Calculated properties

Within rev-vdW-DF2, tetragonal ThSbSe in P4/nmm, #129 is found to have a formation energy per atom of -1.29 eV per atom.
The (010) facet of monoclinic Ca2TaMoO6 in P21/m, #11 was studied in r²SCAN+U, where its specific surface energy equals 1.37 J m-2.
Within DFT (r2SCAN), the (21-34) surface of Mg3OsO6 in R-3 is found to have a work function of 5.11 eV.
Within DFT (r2SCAN), the (110) facet of tetragonal Fe4Al3Si in P4/mmm, #123 is found to have a specific surface energy of 1.82 J m-2.
The (103) facet of tetragonal SrY2O2 in I4/mmm, #139 was studied in DFT-PBEsol, where its specific surface energy equals 0.63 J m-2.
tetragonal ordered ZnSe0.2S0.8 in I-4, #82 was studied in r²SCANh, where its calculated band gap equals 3.16 eV.
hexagonal LiEuSn in P-6m2, #187 was studied in r²SCAN, Reuss's bound at 300 K, where its BR (300 K, r2SCAN) equals 32.2 GPa.
Within r²SCAN, from the elastic constants, BiInO3 in Pna21 is found to have a polycrystalline longitudinal sound velocity of 4.41 km/s, a polycrystalline shear wave velocity vs of 2.35 km/s and an elastic Debye temperature of 321 K.
orthorhombic Cu8GeS6 in Pmn21, #31 was studied in DFT (r2SCAN), where its formation energy per atom equals -0.25 eV per atom. Experimentally, it has a formation enthalpy of -425.9 kJ/mol, or -0.2943 eV/atom (α, 298 K, EMF).
Within DFT (r2SCAN), rhombohedral Ti3Bi2 in R-3m, #166 is found to have a current spin polarization (I_maj − I_min)/(I_maj + I_min) of 0.00 %, a minimum plasma energy ħω_p over all directions of 1.35 eV, a maximum directional plasma frequency ωp,max of 2.14 eV, an electron mean free path–resistivity product λρ_0 of 35.1 10⁻¹⁶ Ω m², a ρ0λ along the optimal transport axis of 28.8 10⁻¹⁶ Ω m² and a highest ρλ among the transport axes of 62.3 10⁻¹⁶ Ω m².
BaSrMo2O6 in P4/mmm was studied in DFT (r2SCAN), where its cell volume per atom equals 13.0 Å³ per atom.
Within r²SCAN+rVV10, monoclinic Mg2CdSe3 in Cc, #9 is found to have a mass per unit volume of 4.11 g/cm^3, a signed distance to the hull of all other phases (positive above) of 17 meV atom⁻¹ and a cohesive energy of 3.39 eV per atom.
Ta2GaC MAX phase was studied in DFT (r2SCAN), where its electron mean free path–resistivity product λρ_0 equals 13.0 10⁻¹⁶ Ω m², its ρ0λ along the optimal transport axis equals 9.9 10⁻¹⁶ Ω m², its highest ρλ among the transport axes equals 34.1 10⁻¹⁶ Ω m² and its current spin polarization (I_maj − I_min)/(I_maj + I_min) equals 0.00 %.
orthorhombic ZnSnN2 in Pna21, #33 was studied in hybrid DFT (HSE06), where its minimum vertical separation between the two lowest conduction bands near the CBM (HSE06, up to 5 eV) equals 2.73 eV.
orthorhombic TaO(AsO4) in Pnma, #62 was studied in hybrid DFT (HSE06), where its high-frequency dielectric constant equals 3.27, its min ω_opt(Γ) equals -45 cm^-1 and its top of the phonon spectrum at Γ with the LO–TO correction applied equals 1099 cm^-1.
tetragonal SrNi2Sb2 in I4/mmm, #139 was studied in DFT (r2SCAN), where its mass per unit volume equals 7.00 g/cm^3, its signed distance to the hull of all other phases (positive above) equals 13 meV atom⁻¹, its cohesive energy equals 3.78 eV per atom and its DOS at the Fermi level equals 0.47 per eV per atom.
Within DFT (r2SCAN), hexagonal ScTaN2 in P63/mmc, #194 is found to have a shear modulus G of 211 GPa and an E-modulus of 511 GPa.
Within DFT (r2SCAN), Sc2Mn3Al in C2 is found to have a shear modulus G of 59 GPa and an E-modulus of 138 GPa.
HfZrN2 in R-3m was studied in DFT (r2SCAN), where its net magnetic moment μ equals 0.00 Bohr magnetons per atom.
YAlO3 in Pnma was studied in an optimally tuned hybrid (PBE-based, with a spin-orbit correction), where its calculated direct–fundamental bandgap difference (optimally tuned hybrid functional) equals 0.00 eV.
K2MgS2 in Ibam was studied in DFT (r2SCAN), where its largest principal value of the r2SCAN BTE lattice thermal conductivity tensor at 300 K equals 2.29 W m⁻¹ K⁻¹.
Within hybrid DFT (HSE06), tetragonal SrTh2Te5 in I4/mcm, #140 is found to have a calculated minimum direct energy gap of 0.43 eV.
Within DFT-PBEsol, antiperovskite Ca3GeN is found to have a formation energy per atom of -0.80 eV per atom.
The (001) facet of orthorhombic Ca2Sn was studied in DFT (r2SCAN), where its specific surface energy equals 0.70 J m-2.